[r²SCAN+SOC] Cs2AgPbCl6 (I4/mmm): density of states within about 0.4 eV of the Fermi level = 0.149 states/eV per atom
[DFT (r2SCAN)] monoclinic Li₄S₃OH₄ (Pm, no. 6): hole mass (harmonic mean over directions) = 0.948 m_e